DFT results

Q: What does DFT (LDA) give for tetragonal (P42/nmc) HfO2 with Ce on 6.25% of the cation sites (clamped to the polar phase's (001) plane at -1% biaxial strain, in its own lowest orientation, one quasi-random Hf30Ce2O64 cell) (remark: the same calculation in r2SCAN+rVV10 missed its lab check)?
A: The energy difference from the polar Pca2_1 film, E − E_film(Pca2_1) is 50.6 meV per formula unit.